| formula | space group | system | functional | calculated minimum direct band gap [eV] |
|---|---|---|---|---|
| InGaAlN3 | Cmc21 | +1.5% biaxial strain in the (010) plane, other dimensions held | HSE06@PBE | 2.425 |
| Cd3Mg4S4Se3 | R3m | - | LAK | 2.122 |
| Pb2TiSnO6 | I4mm | - | HSE06 | 3.810 |
| LaYAl2O6 | P-3m1 | - | PBE | 3.645 |
| PbCdSeTe | R3m | - | HSE06@PBE | 1.231 |
| Sc5GaN6 | P4/mmm | - | r²SCAN | 0.488 |
| rock-salt MgS | Fm-3m | - | PBEsol | 3.710 |
| GeC7 | P-43m | - | PBE+D3(BJ) | 2.544 |
| GaAl6As5Sb2 | R3m | +1.6% biaxial strain in the (0001) plane, other dimensions held | r²SCAN | 0.422 |
| CaHCl | - | two-dimensional crystal | PBE | 4.127 |
| SnGeSi2O8 | Imm2 | - | PBEsol | 2.573 |
| BaCaHf2O6 | P4/mmm | - | HSE06@PBE | 5.462 |
| KTlCl2 | P-3m1 | on the lattice of KTlBr2 | PBE0@PBE | 5.405 |
| Ge3Si5 | Pm | - | PBE | 0.283 |
| WSeTe | P-3m1 | - | HSE03 | 1.493 |
| KIn2Cl3 | Immm | - | PBE | 2.410 |